With r2SCAN, we obtain for the point defect Pb(Al) in indium aluminum antimonide (In₂AlSb₃) in P3m1 (substitution level 1/4) (remark: doubtful: it includes the strain energy of another functional's geometry) a substitution energy E_sub of 0.87 eV.